Computed values

cubic BP, Si-on-B substitution (Si(B)), net charge +1 per defect, number density 1 x 10^20/cm^3, scattering by free charge carriers excluded / HSE06 (partly with r²SCAN force constants) + T-matrix and Boltzmann transport (remark: the same calculation in r2SCAN missed its lab check on dopants that give free carriers) / mean phonon-defect scattering rate from the mass change alone (1.5 THz) 0.011 ns⁻¹ / mean phonon-defect scattering rate from the mass change alone (2 THz) 0.035 ns⁻¹ / mean phonon-defect scattering rate from the mass change alone (3 THz) 0.20 ns⁻¹ / mean phonon-defect scattering rate from the mass change alone (4 THz) 0.77 ns⁻¹ / mean phonon-defect scattering rate from the mass change alone (6 THz) 8.5 ns⁻¹ / mean phonon-defect scattering rate from the mass change alone (8 THz) 27 ns⁻¹
α-Al2O3 in R-3c, #167, N-on-O substitution (N(O)), uncharged, spin moment 1 μ_B per defect, 1e20 defects per cm³ / HSE06 (partly with r²SCAN force constants) + T-matrix and Boltzmann transport (remark: the same calculation in r2SCAN missed its lab check; leaves out scattering by the defect's spin or reorientation) / mean phonon-defect scattering rate from the mass change alone (2 THz) 0.00038 ns⁻¹ / mean phonon-defect scattering rate from the mass change alone (3 THz) 0.0019 ns⁻¹ / mean phonon-defect scattering rate from the mass change alone (4 THz) 0.0060 ns⁻¹ / mean phonon-defect scattering rate from the mass change alone (6 THz) 0.031 ns⁻¹ / mean phonon-defect scattering rate from the mass change alone (8 THz) 0.072 ns⁻¹ / mean phonon-defect scattering rate from the mass change alone (12 THz) 2.2 ns⁻¹
4H-silicon carbide, manganese dopant on a carbon site, 4H polytype, quasi-cubic (k) C site, charge +2, 3 unpaired electrons, Mn relaxed off the site, like an interstitial beside a vacancy, no free-carrier scattering, 1e20 defects/cm³ / HSE06 (partly with r²SCAN force constants) + T-matrix and Boltzmann transport (remark: the same calculation in r2SCAN missed its lab check on dopants that give free carriers; leaves out scattering by the defect's spin or reorientation; from a small supercell, whose images affect the defect strongly) / mean phonon-defect scattering rate from the mass change alone (2 THz) 0.18 ns⁻¹ / mean phonon-defect scattering rate from the mass change alone (3 THz) 1.1 ns⁻¹ / mean phonon-defect scattering rate from the mass change alone (4 THz) 4.5 ns⁻¹ / mean phonon-defect scattering rate from the mass change alone (6 THz) 57 ns⁻¹ / mean phonon-defect scattering rate from the mass change alone (8 THz) 120 ns⁻¹ / mean phonon-defect scattering rate from the mass change alone (12 THz) 48 ns⁻¹
ZnO, Be-on-Zn substitution (Be(Zn)), defect conc. 1E20/cm³, charge 0 / HSE06 (partly with r²SCAN force constants) + T-matrix and Boltzmann transport (remark: the same calculation in r2SCAN missed its lab check; the longest shear waves are probably too slow) / mean phonon-defect scattering rate from the mass change alone (0.5 THz) 0.0078 ns⁻¹ / mean phonon-defect scattering rate from the mass change alone (1 THz) 0.11 ns⁻¹
Ge, Zr substitutional (Zr(Ge)), 1 x 10^20 uncharged defects per cm³, zirconium relaxed away from the ideal site / PBEsol (partly with r²SCAN force constants) + T-matrix and Boltzmann transport (remark: the same calculation in r2SCAN missed its lab check; from a small supercell, whose images affect the defect strongly; the host's gap nearly or wholly closes in this functional) / mean phonon-defect scattering rate from the mass change alone (0.5 THz) 0.00094 ns⁻¹ / mean phonon-defect scattering rate from the mass change alone (1 THz) 0.019 ns⁻¹ / mean phonon-defect scattering rate from the mass change alone (1.5 THz) 0.20 ns⁻¹ / mean phonon-defect scattering rate from the mass change alone (2 THz) 1.7 ns⁻¹ / mean phonon-defect scattering rate from the mass change alone (3 THz) 1.8 ns⁻¹ / mean phonon-defect scattering rate from the mass change alone (4 THz) 0.53 ns⁻¹
GaAs, Cl-on-As substitution (Cl(As)), 1 x 10^20 uncharged defects per cm³, chlorine relaxed away from the ideal site / PBEsol (partly with r²SCAN force constants) + T-matrix and Boltzmann transport (remark: the same calculation in r2SCAN missed its lab check; rough, as an atom is too loosely held to be harmonic) / mean phonon-defect scattering rate from the mass change alone (0.5 THz) 0.0042 ns⁻¹ / mean phonon-defect scattering rate from the mass change alone (1 THz) 0.077 ns⁻¹ / mean phonon-defect scattering rate from the mass change alone (1.5 THz) 0.56 ns⁻¹ / mean phonon-defect scattering rate from the mass change alone (2 THz) 3.3 ns⁻¹ / mean phonon-defect scattering rate from the mass change alone (3 THz) 10 ns⁻¹ / mean phonon-defect scattering rate from the mass change alone (4 THz) 2.9 ns⁻¹
α-Ga2O3 in R-3c, #167, Sb-on-Ga substitution (Sb(Ga)), defect conc. 1E20/cm³, charge 0 / PBEsol (partly with r²SCAN force constants) + T-matrix and Boltzmann transport (remark: the same calculation in r2SCAN missed its lab check) / mean phonon-defect scattering rate from the mass change alone (1.5 THz) 0.19 ns⁻¹ / mean phonon-defect scattering rate from the mass change alone (2 THz) 0.79 ns⁻¹ / mean phonon-defect scattering rate from the mass change alone (3 THz) 12 ns⁻¹ / mean phonon-defect scattering rate from the mass change alone (4 THz) 31 ns⁻¹ / mean phonon-defect scattering rate from the mass change alone (6 THz) 24 ns⁻¹ / mean phonon-defect scattering rate from the mass change alone (8 THz) 21 ns⁻¹
zinc-blende GeSi in F-43m, In on Ge's site, ordered model, charge -1, no free-carrier scattering, 1e20 defects/cm³ / PBEsol (partly with r²SCAN force constants) + T-matrix and Boltzmann transport (remark: the same calculation in r2SCAN missed its lab check on dopants that give free carriers; the real, disordered material conducts heat much less well) / mean phonon-defect scattering rate from the mass change alone (0.5 THz) 0.0042 ns⁻¹ / mean phonon-defect scattering rate from the mass change alone (1 THz) 0.080 ns⁻¹ / mean phonon-defect scattering rate from the mass change alone (1.5 THz) 0.61 ns⁻¹ / mean phonon-defect scattering rate from the mass change alone (2 THz) 5.6 ns⁻¹ / mean phonon-defect scattering rate from the mass change alone (3 THz) 20 ns⁻¹ / mean phonon-defect scattering rate from the mass change alone (4 THz) 14 ns⁻¹
AlN, Ir-on-Al substitution (Ir(Al)), net charge +2 per defect, number density 1 x 10^20/cm^3, scattering by free charge carriers excluded / r²SCAN + T-matrix and Boltzmann transport (remark: this method missed its lab check on dopants that give free carriers) / mean phonon-defect scattering rate from the mass change alone (2 THz) 8.2 ns⁻¹ / mean phonon-defect scattering rate from the mass change alone (3 THz) 160 ns⁻¹ / mean phonon-defect scattering rate from the mass change alone (4 THz) 530 ns⁻¹ / mean phonon-defect scattering rate from the mass change alone (6 THz) 86 ns⁻¹ / mean phonon-defect scattering rate from the mass change alone (8 THz) 56 ns⁻¹ / mean phonon-defect scattering rate from the mass change alone (12 THz) 76 ns⁻¹
MgO, Pt-on-Mg substitution (Pt(Mg)), charge q = 0, 2S = 2, n_def = 1×10²⁰ cm⁻³ / r²SCAN + T-matrix and Boltzmann transport (remark: this method missed its lab check; leaves out scattering by the defect's spin or reorientation) / mean phonon-defect scattering rate from the mass change alone (2 THz) 12 ns⁻¹ / mean phonon-defect scattering rate from the mass change alone (3 THz) 530 ns⁻¹ / mean phonon-defect scattering rate from the mass change alone (4 THz) 180 ns⁻¹ / mean phonon-defect scattering rate from the mass change alone (6 THz) 46 ns⁻¹ / mean phonon-defect scattering rate from the mass change alone (8 THz) 27 ns⁻¹ / mean phonon-defect scattering rate from the mass change alone (12 THz) 22 ns⁻¹
α-BeO, H-on-O substitution (H(O)), defect charge -1, off-center H resembling an interstitial next to a vacancy, scattering by free carriers excluded, 1e20 defects per cm³ / r²SCAN + T-matrix and Boltzmann transport (remark: this method missed its lab check on dopants that give free carriers) / mean phonon-defect scattering rate from the mass change alone (3 THz) 0.12 ns⁻¹ / mean phonon-defect scattering rate from the mass change alone (4 THz) 0.36 ns⁻¹ / mean phonon-defect scattering rate from the mass change alone (6 THz) 1.6 ns⁻¹ / mean phonon-defect scattering rate from the mass change alone (8 THz) 4.3 ns⁻¹ / mean phonon-defect scattering rate from the mass change alone (12 THz) 25 ns⁻¹ / mean phonon-defect scattering rate from the mass change alone (16 THz) 46 ns⁻¹
cubic BAs, Co-on-B substitution (Co(B)), q = -1, S = 3/2, without phonon–carrier scattering, n_def = 1×10²⁰ cm⁻³ / HSE06 (partly with r²SCAN force constants) + T-matrix and Boltzmann transport (remark: the same calculation in r2SCAN missed its lab check on dopants that give free carriers; leaves out scattering by the defect's spin or reorientation; from a small supercell, whose images affect the defect strongly) / mean phonon-defect scattering rate from the mass change alone (1.5 THz) 0.098 ns⁻¹ / mean phonon-defect scattering rate from the mass change alone (2 THz) 0.35 ns⁻¹ / mean phonon-defect scattering rate from the mass change alone (3 THz) 2.7 ns⁻¹ / mean phonon-defect scattering rate from the mass change alone (4 THz) 19 ns⁻¹ / mean phonon-defect scattering rate from the mass change alone (6 THz) 19 ns⁻¹ / mean phonon-defect scattering rate from the mass change alone (8 THz) 8.5 ns⁻¹
wurtzite GaN in P63mc, Nb on Ga's site, charge +2, no free-carrier scattering, 1e20 defects/cm³ / r²SCAN + T-matrix and Boltzmann transport (remark: this method missed its lab check on dopants that give free carriers) / mean phonon-defect scattering rate from the mass change alone (1 THz) 0.0052 ns⁻¹ / mean phonon-defect scattering rate from the mass change alone (1.5 THz) 0.028 ns⁻¹ / mean phonon-defect scattering rate from the mass change alone (2 THz) 0.10 ns⁻¹ / mean phonon-defect scattering rate from the mass change alone (3 THz) 0.76 ns⁻¹ / mean phonon-defect scattering rate from the mass change alone (4 THz) 5.9 ns⁻¹ / mean phonon-defect scattering rate from the mass change alone (6 THz) 9.2 ns⁻¹
BN in F-43m, #216, Fe-on-B substitution (Fe(B)), charge q = 0, 2S = 5, n_def = 1×10²⁰ cm⁻³ / PBEsol (partly with r²SCAN force constants) + T-matrix and Boltzmann transport (remark: the same calculation in r2SCAN missed its lab check; leaves out scattering by the defect's spin or reorientation) / mean phonon-defect scattering rate from the mass change alone (3 THz) 0.36 ns⁻¹ / mean phonon-defect scattering rate from the mass change alone (4 THz) 1.4 ns⁻¹ / mean phonon-defect scattering rate from the mass change alone (6 THz) 13 ns⁻¹ / mean phonon-defect scattering rate from the mass change alone (8 THz) 130 ns⁻¹ / mean phonon-defect scattering rate from the mass change alone (12 THz) 140 ns⁻¹ / mean phonon-defect scattering rate from the mass change alone (16 THz) 71 ns⁻¹
InAs, P-on-As substitution (P(As)), defect conc. 1E20/cm³, charge 0 / HSE06 (partly with r²SCAN force constants) + T-matrix and Boltzmann transport (remark: the same calculation in r2SCAN missed its lab check) / mean phonon-defect scattering rate from the mass change alone (0.5 THz) 0.0079 ns⁻¹ / mean phonon-defect scattering rate from the mass change alone (1 THz) 0.16 ns⁻¹ / mean phonon-defect scattering rate from the mass change alone (1.5 THz) 1.8 ns⁻¹ / mean phonon-defect scattering rate from the mass change alone (2 THz) 4.6 ns⁻¹
bixbyite In2O3 in Ia-3, #206, C-on-O substitution (C(O)), defect charge +4, off-center C resembling an interstitial next to a vacancy, scattering by free carriers excluded, 1e20 defects per cm³ / PBEsol (partly with r²SCAN force constants) + T-matrix and Boltzmann transport (remark: the same calculation in r2SCAN missed its lab check on dopants that give free carriers; the change in the bonds probably reaches beyond the atoms calculated; rough, as an atom is too loosely held to be harmonic) / mean phonon-defect scattering rate from the mass change alone (0.5 THz) 2e-05 ns⁻¹ / mean phonon-defect scattering rate from the mass change alone (1 THz) 0.00031 ns⁻¹ / mean phonon-defect scattering rate from the mass change alone (1.5 THz) 0.0015 ns⁻¹ / mean phonon-defect scattering rate from the mass change alone (2 THz) 0.0046 ns⁻¹ / mean phonon-defect scattering rate from the mass change alone (3 THz) 0.015 ns⁻¹ / mean phonon-defect scattering rate from the mass change alone (4 THz) 0.018 ns⁻¹
monoclinic HfO2, Mo-on-Hf substitution (Mo(Hf)), net charge +2 per defect, number density 1 x 10^20/cm^3, scattering by free charge carriers excluded / HSE06 (partly with r²SCAN force constants) + T-matrix and Boltzmann transport (remark: the same calculation in r2SCAN missed its lab check on dopants that give free carriers; the host's anharmonic force constants fit less well than usual) / mean phonon-defect scattering rate from the mass change alone (1.5 THz) 0.24 ns⁻¹ / mean phonon-defect scattering rate from the mass change alone (2 THz) 0.80 ns⁻¹ / mean phonon-defect scattering rate from the mass change alone (3 THz) 5.7 ns⁻¹ / mean phonon-defect scattering rate from the mass change alone (4 THz) 23 ns⁻¹ / mean phonon-defect scattering rate from the mass change alone (6 THz) 35 ns⁻¹ / mean phonon-defect scattering rate from the mass change alone (8 THz) 50 ns⁻¹
AlSb, In-on-Al substitution (In(Al)), defect conc. 1E20/cm³, charge 0 / r²SCAN + T-matrix and Boltzmann transport (remark: this method missed its lab check) / mean phonon-defect scattering rate from the mass change alone (0.5 THz) 0.038 ns⁻¹ / mean phonon-defect scattering rate from the mass change alone (1 THz) 1.0 ns⁻¹ / mean phonon-defect scattering rate from the mass change alone (1.5 THz) 22 ns⁻¹ / mean phonon-defect scattering rate from the mass change alone (2 THz) 32 ns⁻¹ / mean phonon-defect scattering rate from the mass change alone (3 THz) 16 ns⁻¹
β-Si3N4, Be-on-Si substitution (Be(Si)), net charge -2 per defect, number density 1 x 10^20/cm^3, scattering by free charge carriers excluded / r²SCAN + T-matrix and Boltzmann transport (remark: this method missed its lab check on dopants that give free carriers; the change in the bonds probably reaches beyond the atoms calculated; this method makes the pure crystal's conductivity far too high) / mean phonon-defect scattering rate from the mass change alone (2 THz) 0.056 ns⁻¹ / mean phonon-defect scattering rate from the mass change alone (3 THz) 0.36 ns⁻¹ / mean phonon-defect scattering rate from the mass change alone (4 THz) 0.86 ns⁻¹ / mean phonon-defect scattering rate from the mass change alone (6 THz) 4.5 ns⁻¹ / mean phonon-defect scattering rate from the mass change alone (8 THz) 14 ns⁻¹ / mean phonon-defect scattering rate from the mass change alone (12 THz) 25 ns⁻¹
zinc-blende AlP in F-43m, #216, In-on-Al substitution (In(Al)), defect conc. 1E20/cm³, charge 0 / HSE06 (partly with r²SCAN force constants) + T-matrix and Boltzmann transport (remark: the same calculation in r2SCAN missed its lab check) / mean phonon-defect scattering rate from the mass change alone (1 THz) 0.44 ns⁻¹ / mean phonon-defect scattering rate from the mass change alone (1.5 THz) 3.4 ns⁻¹ / mean phonon-defect scattering rate from the mass change alone (2 THz) 23 ns⁻¹ / mean phonon-defect scattering rate from the mass change alone (3 THz) 210 ns⁻¹ / mean phonon-defect scattering rate from the mass change alone (4 THz) 71 ns⁻¹ / mean phonon-defect scattering rate from the mass change alone (6 THz) 54 ns⁻¹
diamond (C), Sc substitutional (Sc(C)), net charge +1 per defect, number density 1 x 10^20/cm^3, scattering by free charge carriers excluded / HSE06 (partly with r²SCAN force constants) + T-matrix and Boltzmann transport (remark: the same calculation in r2SCAN missed its lab check on dopants that give free carriers; rough, as its electronic state depends on the k-points) / mean phonon-defect scattering rate from the mass change alone (4 THz) 0.36 ns⁻¹ / mean phonon-defect scattering rate from the mass change alone (6 THz) 2.4 ns⁻¹ / mean phonon-defect scattering rate from the mass change alone (8 THz) 12 ns⁻¹ / mean phonon-defect scattering rate from the mass change alone (12 THz) 240 ns⁻¹ / mean phonon-defect scattering rate from the mass change alone (16 THz) 120 ns⁻¹ / mean phonon-defect scattering rate from the mass change alone (24 THz) 71 ns⁻¹
InP, B-on-In substitution (B(In)), defect conc. 1E20/cm³, charge 0 / HSE06 (partly with r²SCAN force constants) + T-matrix and Boltzmann transport (remark: the same calculation in r2SCAN missed its lab check) / mean phonon-defect scattering rate from the mass change alone (0.5 THz) 0.035 ns⁻¹ / mean phonon-defect scattering rate from the mass change alone (1 THz) 0.60 ns⁻¹ / mean phonon-defect scattering rate from the mass change alone (1.5 THz) 3.5 ns⁻¹ / mean phonon-defect scattering rate from the mass change alone (2 THz) 14 ns⁻¹ / mean phonon-defect scattering rate from the mass change alone (3 THz) 72 ns⁻¹
GaInZnO4 in R3m, #160, Hf-on-Zn substitution (Hf(Zn)), ordered cell, defect charge +2, defect density 1e20 cm⁻³, scattering by free carriers not included / HSE06 (partly with r²SCAN force constants) + T-matrix and Boltzmann transport (remark: the same calculation in r2SCAN missed its lab check on dopants that give free carriers; the real, disordered material conducts heat much less well) / mean phonon-defect scattering rate from the mass change alone (0.5 THz) 0.015 ns⁻¹ / mean phonon-defect scattering rate from the mass change alone (1 THz) 0.31 ns⁻¹ / mean phonon-defect scattering rate from the mass change alone (1.5 THz) 2.5 ns⁻¹ / mean phonon-defect scattering rate from the mass change alone (2 THz) 24 ns⁻¹ / mean phonon-defect scattering rate from the mass change alone (3 THz) 40 ns⁻¹ / mean phonon-defect scattering rate from the mass change alone (4 THz) 47 ns⁻¹